{"compound": "β-Si3N4(0001) surface terminated with 6.0 NH2 and 6.0 NH per nm²", "system": "band of the Si-N stretch of NH2 bonded to Si (mixed with the motion of the slab's own bonds; 3 modes per cell) at the reacting site before the step N-H* + MoCl5 → N-MoCl4* + HCl, in-plane cell area of 1.5 nm²", "method": "r²SCAN+rVV10", "remark": "not checked against measurements", "infrared intensity per cell for polarization perpendicular to the surface [km/mol]": 63}
{"compound": "monoclinic HfO2", "space_group": "P21/c", "system": "Hg on Hf's site, net spin 0 μB at charge 0 and 1 μB at charge -1", "method": "HISS", "remark": "a lower electronic state was found; one vibration describes it poorly; such values missed their lab check", "S (q = 0, from the q = -1 geometry)": 29, "effective mode energy in charge state 0, one-dimensional 0/-1 configuration coordinate [meV]": 84, "S (q = -1, from the q = 0 geometry)": 170, "effective mode energy in charge state -1, one-dimensional 0/-1 configuration coordinate [meV]": 26}
{"compound": "reaction Al(CH3)3* + RhCl(PF3)2* → Al(CH3)3Cl* + Rh(PF3)2* on the Al/Rh-terminated RhAl(110) surface", "method": "harmonic transition-state theory on r²SCAN+rVV10//rev-vdW-DF2", "remark": "the same calculation in rev-vdW-DF2 missed its lab check on barriers; only an estimate, as no saddle converged", "log10(kf/s⁻¹) at 200 °C, per site at unit coverages": 10.8, "log10(kf/s⁻¹) at 300 °C, per site at unit coverages": 10.9, "log10(kf/s⁻¹) at 400 °C, per site at unit coverages": 10.9}
{"compound": "gas-phase reaction CrCl4 → CrCl3 + Cl", "method": "ωB97M(2)//PBE0-D3(BJ)", "bond dissociation energy at 298 K (as an enthalpy) [kJ/mol]": 274.9}
{"compound": "the reaction Ti(CH3)2Cp2* → Ti(CH3)2(Cp)* + (Cp)* on Si-terminated C54-TiSi2(111)", "method": "harmonic transition-state theory on RPBE//rev-vdW-DF2", "remark": "a much lower path may exist; DFT didn't follow the whole path", "log10 of the probability of reaction per surface impingement from the gas at 300 °C": -20.7}
{"compound": "Si-I", "system": "V(Si)–Cl(i), charge-state-specific ground-state geometry", "method": "DD-r²SCAN", "remark": "the spin is unsure", "lowest eigenvalue of the elastic dipole tensor in charge state 0 (positive for lattice expansion) [eV]": 5.9, "intermediate eigenvalue of the elastic dipole tensor in charge state 0 (positive for lattice expansion) [eV]": 6.4, "highest principal component of the elastic dipole tensor, P_max (charge state 0, positive for expansion of the host) [eV]": 10.9}
{"compound": "diamond-cubic Ge", "space_group": "Fd-3m, No. 227", "system": "Al(i) center, chemical potentials referenced to the elemental phases", "method": "r²SCAN with HSE06 band edges", "remark": "an unsure finite-size correction; a lower state may be missing; not checked against measurements", "midgap formation energy [eV]": 3.09, "most stable charge state with the Fermi level at midgap [e]": 1}
{"compound": "InGaZnO4 (amorphous)", "system": "Ga atom (neighbours O at 1.81, 1.84 and 1.96 Å; nearest metal Ga at 2.98 Å; 1.98 Å from the defect) with the most spin in its sphere at an O vacancy (charge +1; the missing O was bonded to 1 In, 2 Ga and 1 Zn; nearest metals Ga at 2.0 Å, In at 2.4 Å, Ga at 2.5 Å, Ga at 2.8 Å and Zn at 2.9 Å)", "method": "LAK on r²SCAN geometries", "remark": "not checked against measurements; a learned potential made the glass; it may ionize in a larger cell; the isotropic part lacks core polarization; this form is never the stable one in HSE06", "isotropic component of the ⁶⁹Ga hyperfine coupling tensor [MHz]": 2422, "smallest-magnitude principal value of the ⁶⁹Ga hyperfine tensor [MHz]": 2352, "principal value of A(⁶⁹Ga) with the second-largest magnitude [MHz]": 2355, "largest-magnitude ⁶⁹Ga A-tensor principal component [MHz]": 2560}